Calculated properties

- Co2ZnGe in P4/mmm: r2SCAN + spin-orbit coupling magneto-crystalline anisotropy energy density K_MCA 0.088 MJ/m³, magnetic anisotropy ΔE 0.013 meV per magnetic atom
- In3AlN4 in Cm: r²SCAN effective mass of the hole polaron 1.3 mₑ
- IrThSi3 in I4mm: r²SCAN zz component of the Ir electric-field-gradient tensor in its principal axis system -4.34 ×10²¹ V/m², EFG asymmetry (Ir) 0.00
- IrNi6Co2 in C2/m: r2SCAN + spin-orbit coupling magneto-crystalline anisotropy energy density K_MCA 2.70 MJ/m³, magnetic anisotropy ΔE 0.21 meV per magnetic atom, μ₀H_a 6.3 T, magnetic hardness parameter κ 1.71, BH_max limit 229 kJ/m³
- sulvanite VCu3S4 in P-43m: HSE06 + spin-orbit coupling thermopower S (undoped, T = 900 K) 771 μV K⁻¹
- AuAgPd2Ba6 in R3: r²SCAN zz component of the Au electric-field-gradient tensor in its principal axis system -2.65 ×10²¹ V/m², EFG asymmetry (Au) 0.00, absolute value of the nuclear quadrupole coupling constant of gold 35.1 MHz, max. NQR freq. (Au) 17.5 MHz
- AgInSe2(101) (I-42d) on Bi2Se3O10(100) (C2/c): r2SCAN+rVV10 interface dipole Δ 0.40 eV
- amorphous Si40N40O20, Ca_i, EF = E_VBM, μ_Ca = E(fcc Ca) per atom, average over sites: r²SCAN (remark: the same calculation in HSE06 failed its lab check in oxides; a learned potential made the glass) defect formation energy E_f in the 0 charge state -0.66 eV
- WZn2O4 in C2/c, Nb_W: r2SCAN with HSE06 band edges (0/1-) level relative to the valence band maximum 0.02 eV, (0/1-) level's depth below the conduction band minimum 1.85 eV
- CoRh6Zn in C2/m: r2SCAN + spin-orbit coupling μ_orb of Co (spins ∥ [1 0 0.80]) 0.086 Bohr magnetons
- BaCaO2 in Pnma, electrons: HSE06 + spin-orbit coupling thermoelectric power at room temperature and a carrier density of 1e+18 cm⁻³ -455 μV K⁻¹, thermoelectric power at room temperature and a carrier density of 1e+19 cm⁻³ -261 μV K⁻¹, thermoelectric power at room temperature and a carrier density of 1e+20 cm⁻³ -97 μV K⁻¹, thermoelectric power at room temperature and a carrier density of 1e+21 cm⁻³ -30 μV K⁻¹
- TiGa3(001) (I4/mmm) on InP(100) (F-43m): r2SCAN+rVV10 interface dipole Δ -0.72 eV
- IrFeV6 in Amm2, Mössbauer hyperfine parameters of 193Ir: r²SCAN quadrupole splitting ΔEQ of Ir -1.41 mm/s, zz component of the Ir electric-field-gradient tensor in its principal axis system -9.09 ×10²¹ V/m², EFG asymmetry (Ir) 0.17
- Al3Pd2IrHf3 in P-62m, Mössbauer hyperfine parameters of 193Ir: r²SCAN quadrupole splitting ΔEQ of Ir 1.89 mm/s, zz component of the Ir electric-field-gradient tensor in its principal axis system 12.3 ×10²¹ V/m², EFG asymmetry (Ir) 0.00
- Al2BaSi2 in Pnma: r2SCAN + spin-orbit coupling (remark: The undoped crystal's own electrons and holes change the coefficient by 10 μV/K or more up to 10²⁰ per cm³ at 300 K, up to 10²⁰ at 600 K and up to 10²¹ at 900 K, and the second set's often at heavier doping and lower temperature too. Those values, of which some even have their sign reversed, hang on the overlap, and on giving electrons and holes the same relaxation time. r2SCAN can close a real gap. HSE06 gives these bands no gap) Seebeck coefficient along a at zero doping and T = 300 K 7 μV K⁻¹
- BN(100) (F-43m) on RuS2(100) (Pa-3): r2SCAN+rVV10 closest atomic contact across the interface 1.85 Å